orthorhombic InS (space group Pnnm) / r²SCAN+rVV10 / heat of formation: -0.71 eV per atom; vs measured: formation enthalpy -32 kcal/mol, or -0.694 eV/atom (298 K)
Fe3Rh (space group Pm-3n) / r²SCAN / max. atomic moment: 2.99 μ_B / magnetic polarization J: 2.16 T / modulus of the electron spin polarization P(EF): 41 % / ferromagnetic stabilization energy relative to the lowest competing magnetic order: 204 meV per magnetic atom; vs measured: Fe0.75Rh0.25 (alloy): saturation moment per atom 2.39 μB (0 K)
NdCu2BS4 (space group P3_121, no. 152), temperature: 300 / r²SCAN / phonon thermal conductivity along the c axis at 300 K from r2SCAN Boltzmann transport calculations: 2.30 W/m·K
HfGe (space group Pnma, no. 62) / r²SCAN, from the Fermi surface / mean plasma energy ħω_p: 2.61 eV